Simulation summary

Ba5YSe6 (#12) by r²SCAN+rVV10 → mean Bader effective charge Q_B of Ba 1.37 e, mean Bader effective charge Q_B of Y 1.94 e, mean Bader effective charge Q_B of Se -1.46 e
WFe2Be (Fm-3m) by r2SCAN → mean Bader effective charge Q_B of W -0.04 e, mean Bader effective charge Q_B of Fe -0.61 e, mean Bader effective charge Q_B of Be 1.26 e
PdAl7 (Cmcm) by r2SCAN → mean Bader effective charge Q_B of Pd -2.43 e, mean Bader effective charge Q_B of Al 0.35 e
LaScGa4 (P6/mmm) by r2SCAN → mean Bader effective charge Q_B of La 1.30 e, mean Bader effective charge Q_B of Sc 1.41 e, mean Bader effective charge Q_B of Ga -0.68 e
NbCo2Zn (#123) by r2SCAN → mean Bader effective charge Q_B of Nb 1.00 e, mean Bader effective charge Q_B of Co -0.52 e, mean Bader effective charge Q_B of Zn 0.05 e
Na3Tl2InI6 (#12) by r²SCAN+rVV10 → mean Bader effective charge Q_B of Na 0.87 e, mean Bader effective charge Q_B of Tl 0.59 e, mean Bader effective charge Q_B of In 0.64 e, mean Bader effective charge Q_B of I -0.74 e
CuMgZnF6 (#102) by r²SCAN+U → mean Bader effective charge Q_B of Cu 1.48 e, mean Bader effective charge Q_B of Mg 1.80 e, mean Bader effective charge Q_B of Zn 1.53 e, mean Bader effective charge Q_B of F -0.80 e
Eu2YTaO6 (#14) by r2SCAN → mean Bader effective charge Q_B of Eu 1.62 e, mean Bader effective charge Q_B of Y 2.19 e, mean Bader effective charge Q_B of Ta 2.95 e, mean Bader effective charge Q_B of O -1.40 e
NaClF5 (#63) by r2SCAN → mean Bader effective charge Q_B of Na 0.93 e, mean Bader effective charge Q_B of Cl 1.58 e, mean Bader effective charge Q_B of F -0.50 e
Sc3RuPd2 (#123) by r2SCAN → mean Bader effective charge Q_B of Sc 1.56 e, mean Bader effective charge Q_B of Ru -1.71 e, mean Bader effective charge Q_B of Pd -1.48 e
Sr2Pd7In12 (#174) by r2SCAN → mean Bader effective charge Q_B of Sr 1.41 e, mean Bader effective charge Q_B of Pd -0.89 e, mean Bader effective charge Q_B of In 0.29 e
Sr2Gd2Ge2O (I4/mmm) by r2SCAN → mean Bader effective charge Q_B of Sr 1.37 e, mean Bader effective charge Q_B of Gd 1.54 e, mean Bader effective charge Q_B of Ge -2.18 e, mean Bader effective charge Q_B of O -1.46 e